Calculated properties

Formula & Space group & Case & Method & Remark & Result \\
\hline
dissociative electron ionisation of an isolated ReOF molecule giving neutral ReO, F⁺ and 2 outgoing electrons & - & - & r2SCAN-D4//ωB97X-D3(BJ) & not checked against measurements; a ground state's spin is unsure; lacks the spin-orbit correction & minimum energy thermochemically required for the reaction at 0 K 23.65 eV \\
SiHOH on Si-terminated Mo$_{5}$Si$_{3}$(110) & - & - & RPBE//rev-vdW-DF2 & the same calculation in rev-vdW-DF2 missed its lab check & formation energy (gas-phase references: H$_{2}$O, SiH$_{4}$, H$_{2}$) -1.01 eV \\
the gas-phase reaction MoO2Br2 + cyclo[OSiH2OSiH2OSiH2OSiH2] → MoO2(OSiH2OSiH2OSiH2OSiH2Br)Br & - & second reactant: a molecular model of a siloxane ring of four Si; surface modeled: silica & r2SCAN-D4//ωB97X-D3(BJ) & not checked against measurements & ΔH of reaction at 298 K 9.4 kJ mol⁻¹ \\
bare W(110) slab & - & reaction MoCl5 → MoCl5* (between the inhibitors) at a full inhibitor layer of C6H6 (bound by C6H6 → C6H5* + ½ H2; 2.7 per nm²), 1.48 nm² surface unit cell & optB88-vdW//r2SCAN+rVV10 & not checked against measurements; the adsorbed precursor is ionized, so this holds only at about one per cell; the inhibitors move aside, over an unknown barrier; the top may be a constrained point on the way into the layer & reaction barrier from the adsorbed state 1.74 eV \\
Pd/Cu(111) (single adatom) & - & prior to any reaction with the substrate & DFT-PBEsol & the same calculation in r2SCAN+rVV10 missed its lab check & energy released on adsorbing a free atom from vacuum (positive if exothermic) 3.47 eV \\
dried amorphous SiO2, with strained, exposed Si and 1.4 free OH per nm² & - & band of the Si-O stretch of OH bonded to Si (mixed with the motion of the slab's own bonds; one mode per cell) at the reacting site before the step O-H* + HfCl4 → O-HfCl3* + HCl, 1.5 nm² cell & r2SCAN+rVV10 & not checked against measurements; one small patch, and a learned potential made the glass & IR intensity per cell with the field normal to the surface 18 km/mol \\
Si$_{0.5}$Ge$_{0.5}$(100)-(2×1):H (1 H per dimer atom) & - & reaction Si-H* + SiHCl3 → Si-Cl* + SiH2Cl2, lateral cell area 1.22 nm², under 10 Pa of gas & transition-state theory on r2SCAN+rVV10 & this method missed its lab check on sticking probabilities; one random arrangement of the alloy; with estimated vibrations & log10 of the site-normalised net rate (s⁻¹) at 150 °C, parallel reactions not considered -15.3; log10 of the site-normalised net rate (s⁻¹) at 250 °C, parallel reactions not considered -12.3; log10 of the site-normalised net rate (s⁻¹) at 350 °C, parallel reactions not considered -10.3; log10 of the site-normalised net rate (s⁻¹) at 450 °C, parallel reactions not considered -8.8 \\
atomic nitrogen on the Si-terminated (011) face of RhSi with the MnP structure (lattice axes b < a < c) & - & 1.58 nm² surface supercell & r2SCAN+rVV10//rev-vdW-DF2 & not checked against measurements; may be too high, as it was run without spin & E$_{form}$ per adsorbate (mean, 0.6 nm⁻², N$_{2}$(g) reference) 0.73 eV \\
gaseous GeMe & - & - & ωB97M-V//PBE0-D3(BJ) & - & ground-state multiplicity 2 \\
cyclo[CCH(O)CH$_{2}$CH$_{2}$CCHCH$_{2}$CH$_{2}$]* → cyclo[CCH(O)CH$_{2}$CH$_{2}$CCHCH$_{2}$CH]* + H* on Ru(0001) & - & - & rev-vdW-DF2 & this method missed its lab check & E$_{a}$ from the adsorbed reactant 0.33 eV \\
InGaZnO$_{4}$ in the amorphous state & - & Zn atom (bonded to 3 O at 1.90 to 1.92 Å), quenched structure 8, no defects & LAK on r2SCAN geometries & such values missed their lab check; a learned potential made the glass & ⁶⁷Zn quadrupolar coupling constant C_Q 55.5 MHz \\
Ru2Si & Pnma & - & PBEsol + Boltzmann transport & the same calculation in r2SCAN missed its lab check; the mean free path is too short for Boltzmann transport to be reliable & a-axis electron mean free path at 295 K, ρλ/ρ$_{ph}$ 3.10 nm; λ$_{b}$ at 295 K, electron mean free path from (ρλ)_b/ρ$_{ph}$,b 3.92 nm; phonon-limited electron mean free path at 295 K along the c axis, calculated as ρλ divided by the phonon-limited resistivity 3.34 nm; a-axis electron mean free path at 295 K (current-weighted average) 3.58 nm; current-weighted average electronic mean free path in the b direction at 295 K 4.58 nm; current-weighted electron mean free path along the c axis at 295 K 3.81 nm \\